compound & system & theory & κ$_l$,avg (HSE06, T = 600 K) [W/m-K] & phonon thermal conductivity κ$_{ph}$ in the direction where it is lowest, from the Boltzmann equation with HSE06 at 600 K [W/m-K] & anisotropy factor κ$_{lat}$(max)/κ$_{lat}$(min) at T = 600 K from the BTE with the HSE06 hybrid functional & mean ratio of phonon linewidth to phonon frequency at 600 K from the Boltzmann equation with HSE06 force constants [%] & wave-like tunneling fraction of κ$_L$ at 600 K from the Boltzmann transport equation with HSE06 [%] \\
\hline
wakefieldite (YVO$_4$) & temperature: 600 & Boltzmann equation in the hybrid HSE06 & 4.5 & 3.91 & 1.47 & 4.02 & 13.56 \\